Computed values

According to DFT-PBEsol, Li$_4$SO$_3$H$_4$ (Pm, No. 6) (remark: doubtful: the cell and its end members may not have kept one structure) has an excess enthalpy over a mechanical mixture of Ama2 LiOH and Ama2 LiSH of 29.79 meV/atom.